Q: What does LC-ωPBE give for Cs3Sb2Br9 (space group P-3m1) (lattice parameters and atomic positions from r2SCAN+rVV10)?
A: The calculated least direct gap is 6.43 eV.
When Cs3Sb2Br9 (P-3m1) is measured, the band gap is 2.36 eV (trigonal).